Calculated properties

DFT-HSE06 run on Mn2GeSe4 [I-42m], uniaxially strained by -1.6% along [001] finished: calculated minimum vertical band gap = 2.421 eV, maximum site-projected spin moment = 4.339 μB